Simulation summary

crystal; symmetry; theory; result
In2GaScS6; Pm; DFT (PBEsol); "density 3.726 g/cc; mean NN distance 2.371 Å; unit-cell parameter a 6.122 Å; unit cell dimension b 3.775 Å; conventional unit cell angle β 94.63 degrees; mean bond length between the In site and its 6 nearest neighbours 2.715 Å"
NaAg2ScCl6; R-3; DFT (r2SCAN); "density 3.442 g/cc; mean NN distance 2.550 Å; unit-cell parameter a 6.843 Å; unit-cell edge length c 17.72 Å; average distance from Na to its 6 nearest neighbors 2.774 Å; average distance from Ag to its 6 nearest neighbors 2.814 Å"